Calculated properties

Crystal & Space group & Functional & Bulk modulus [GPa] \\
\hline
strontium pyrotantalate & Cmc21 & r²SCAN & 125 \\
MnTa2O6 & P42/mnm & r²SCAN & 194 \\